DFT results

crystal	space group	theory	remark	ΔH_f [eV atom⁻¹]
ScGaBr6 (scandium gallium bromide)	Fm-3m, #225	PBEsol	-	-1.15
Mn4GaC2As	P-6m2, #187	PBEsol	doubtful: two programs disagree under PBEsol	-0.17